DFT results

According to r2SCAN meta-GGA, Zr2Mn5Sn3 (I4/mmm) has a ΔH_f of -0.3 eV/atom.
At the r2SCAN+rVV10 level, AlTa3N6 (C2/m) shows a density ρ of 8.95 g/cm^3, a signed distance to the hull of all other phases (positive above) of 69 meV per atom and an atomisation energy per atom of 7.07 eV/atom.
At the r2SCAN meta-GGA level, Sr2La3Ti2V2N10 (I4/mmm) shows a shear modulus of elasticity of 76 GPa and an elastic modulus of 193 GPa.
According to r2SCAN meta-GGA, W2Mo2Mn (C2/m) has a ΔH_f of 0.1 eV/atom.
According to r2SCAN meta-GGA, Mg2Fe2Se5 (C2/m) has a calculated VBM–CBM gap of 0.1 eV.
At the r2SCAN+U level, ZrV10O16 (C222) shows an energy of the lowest non-altermagnetic order relative to the lowest altermagnetic order of 0.0 meV per magnetic atom.
According to the RPA on the volume (on PBEsol's orbitals), Na3MgTaO5 (P-1) has an equilibrium volume V_0 within the random phase approximation (RPA) of 11.34 A^3/atom.
At the r2SCAN+rVV10 level, Mn3SiBi2 (P-6m2) shows a ΔH_f of 0.0 eV/atom.
At the r2SCAN meta-GGA level, Sc2ZrTaN5 (Cmc21) shows a density ρ of 6.94 g/cm^3, a signed distance to the hull of all other phases (positive above) of 42 meV per atom and an atomisation energy per atom of 6.85 eV/atom.
According to r2SCAN+U, Ni2CoO3 (P63/mmc) has a magnetization M of 0.0 μB per atom.
At the r2SCAN+rVV10 level, V2Bi (I4/mmm) (remark: the magnetic order is undecided) shows a largest site-resolved magnetic moment of 1.85 μ_B, a μ_0M of 0.00 T and a Fermi-level spin polarization magnitude of 0.00 %.
According to r2SCAN meta-GGA, Hf5CuAs3 (P63/mcm) has a cell volume per atom of 18 A^3/atom.
According to r2SCAN meta-GGA, Cs2MoO3(O2) (P1) has a magnetization M of 0.0 μB per atom.
At the HSE06 hybrid DFT level, As2O3F4 (C2/c) shows a calculated smallest direct band-gap energy E_g,dir of 4.48 eV.
According to r2SCAN meta-GGA, BaMg2In2N4 (P-3m1) has a magnetization M of 0.0 μB per atom.
At the r2SCAN meta-GGA level, the (21-30) surface of Ti2Mn3Al (P63/mmc) shows a specific surface energy of 2.1 J/m².